Computed values

| Formula | Symmetry | System | Theory | Remark | Result |
|---|---|---|---|---|---|
| orthorhombic Ag2Y3 | Cmmm, no. 65 | - | r²SCAN | - | heat of formation -0.21 eV per atom |
| triclinic Zn4Si3GeN8 | P1, no. 1 | at 3 GPa | GGA-PBEsol | without LO-TO splitting | maximum zone-center phonon frequency (no LO-TO splitting) 909 cm^-1 |
| tetragonal CaSr2SbBr2Cl | P4/mmm, no. 123 | - | r²SCAN | without LO-TO splitting | maximum zone-center phonon frequency (no LO-TO splitting) 193 cm^-1 |
| Ti4MoAl3 | P4/mmm | - | HSE | - | electronic density of states near the Fermi level (within about 0.2 eV) 0.415 states/eV per atom |